Computed values

Calculations on AuPd4 [R-3m] with r2SCAN yield an energy of formation of -0.02 eV/atom. With LDA, we obtain for MoCo [R-3m] (remark: not the ground state) an energy of formation of 0.21 eV/atom. Calculations on CaCoPdGe2 [I-4m2] with SCAN+rVV10 (remark: doubtful: it includes the strain energy of another functional's geometry) yield an energy of formation of -0.64 eV/atom. With OFR2, we obtain for TaIr [Pm-3m] an energy of formation of -0.27 eV/atom. Calculations on C2H12B2N2 [P21/c] with HSE06+D3(BJ) (remark: doubtful: it includes the strain energy of another functional's geometry) yield an energy of formation of -0.27 eV/atom. Calculations on NiNbGe2 [P4/nmm] (spins ferromagnetic) with AM05 (remark: doubtful: it includes the strain energy of another functional's geometry) yield an energy of formation of -0.41 eV/atom. With PET-MAD-S 1.6 (machine-learned potential), we obtain for Y2ZnSb4 [P-4m2] an energy of formation of -0.80 eV/atom. Calculations on Ti2S2SeTe [Cm] with r2SCAN+rVV10 yield an energy of formation of -1.34 eV/atom. Calculations on In4PSb3 [R3m] with HSE06 (remark: doubtful: it includes the strain energy of another functional's geometry) yield an energy of formation of -0.21 eV/atom. Calculations on CsBe4Bi3 [P4/mmm] with LDA yield an energy of formation of 0.23 eV/atom. With mBEEF, we obtain for Ti4PtNiAl6 [Imm2] (remark: doubtful: it includes the strain energy of another functional's geometry) an energy of formation of -0.60 eV/atom. Calculations on BaSrSTe [R3m] with PET-MAD-S 1.6+D3(BJ) (machine-learned potential) yield an energy of formation of -2.32 eV/atom. With SevenNet-0 (machine-learned potential), we obtain for Fe3Pd3Ni2 [Pmmm] an energy of formation of 0.00 eV/atom. Calculations on Sr2WO4 [I4/mmm] with PBEsol yield an energy of formation of -2.58 eV/atom. With PBEsol, we obtain for RuFeCu4 [Pmmm] an energy of formation of 0.24 eV/atom. Calculations on MgTl2Se4 [P-42m] with SCAN (remark: doubtful: it includes the strain energy of another functional's geometry) yield an energy of formation of -0.54 eV/atom.